Calculated properties

Crystal; Space group; Case; Method; Remark; Result
PSF3; Pmn21; at 0.5 GPa; HSE06+D3; doubtful: two programs disagree under rVV10; volume 18.6 Å³ per atom
trigonal InCdGaF6; P312; +2.4% equibiaxial strain in (0001); DFT (LDA); -; calculated smallest direct gap 2.623 eV
InAl2N3; I-4m2; +1.5% uniaxial strain along [110]; DFT (r2SCAN); -; "energy relative to the unstrained cell 1.344 meV/atom; uniaxial stress, positive in tension 2.537 GPa"
2H-YCuO2; P63/mmc; +1% biaxial strain in (0001), no Poisson relaxation; MACE-MPA-0 (machine-learned potential); -; "energy relative to the unstrained cell 2.398 meV/atom; mean in-plane stress, positive in tension 2.390 GPa"
Ba2LaAsO6; Fm-3m; -; DFT (r2SCAN); -; mean electron effective mass 0.56 electron masses
cubic ordered Ta0.5Nb0.5Cr2; F-43m; -; MACE-MPA-0 (machine-learned potential); -; bulk modulus 210 GPa
Zr2AuGa; I4/mmm; -; HSE12; -; calculated band gap 0.00 eV
orthorhombic LaCeIr2Ga6; Amm2; -; HISS; -; volume 19.4 Å³ per atom
tetragonal AgIn2AsS2; I-4m2; -; hybrid DFT (HSE06); -; calculated band gap 0.82 eV
orthorhombic Cd2PbS2Te; Imm2; -; DFT-PBEsol; doubtful: it relaxed to a cell whose proportions differ from the given one's by over 8%; elastic Debye temperature 145.8 K
monoclinic ordered MgGe2Te1.5Se1.5; Cm; -; DFT-PBEsol; -; mean distance from Te to its 6 nearest neighbours 2.926 Å
rhombohedral TlVF6; R-3m; -; DFT (LDA); -; "hole mass (harmonic mean over directions) 0.788 m_e; shear modulus (Hill average) 11.88 GPa; Young's modulus (Hill average) 32.23 GPa; elastic constant C11 73.69 GPa; elastic constant C12 31.09 GPa"
tetragonal ErCoSi; P4/nmm; -; DFT-PBEsol; -; volume 16.6 Å³ per atom
CrB-type YGe; Cmcm; +3.6% shear deformation between [010] and [100]; hybrid DFT (HSE06); -; lowest optical phonon at the zone centre (negative if imaginary) 109.4 cm⁻¹
CaSnC4N4S4; C2; on the lattice of CaPbC4N4S4; DFT (r2SCAN); -; lowest optical phonon at the zone centre (negative if imaginary) 32.29 cm⁻¹
orthorhombic BaCu4As2; Cmmm; under 10 GPa; hybrid DFT (HSE06); -; calculated band gap 0.00 eV